Computed values

Q: What does PBEsol on HSE06 geometries give for an arsenic atom occupying an aluminum lattice site in α-Al2O3 [R-3c] (charge -1, spin 1/2, about C3 symmetry, nucleus: Al with 6 O at 1.89 to 1.95 Å, 3.11 Å from the atom with the most spin)?
A: The aluminum-27 nuclear quadrupole coupling eQV_zz/h is 1.84 MHz and the net spin within the atom's Voronoi cell is 0.000 electrons.

Task: estimate the hybrid DFT (HSE06) result for a vacancy–oxygen defect pair (V_N–O_N) in AlN (charge -1, spin 1/2, about Cs symmetry, nucleus: Al with 3 N at 1.91 to 1.95 Å, 2.65 Å from the atom with the most spin, mean of 2 alike).
Answer: aluminum-27 nuclear quadrupole coupling eQV_zz/h 5.68 MHz, EFG asymmetry (V_xx − V_yy)/V_zz 0.15, net spin within the atom's Voronoi cell 0.197 electrons, s-orbital spin population in the atom's PAW sphere 0.037 electrons, atomic p spin population ρ_p (PAW sphere) 0.046 electrons and integrated d spin density inside the atomic PAW sphere 0.007 electrons